compound; space group; case; theory; remark; distance from La to C (the nearest C) [Å]; stretching force constant between La and C (the nearest C) [eV/Å²]; distance from La to C (the 2nd to 4th nearest C) [Å]; stretching force constant between La and C (the 2nd to 4th nearest C) [eV/Å²]
3C-carborundum; F-43m; La_Si center, neutral, 1 unpaired electron; hybrid DFT (HSE06); from a small supercell, whose images affect the defect strongly; 2.27; 8.8; 2.28; 10.8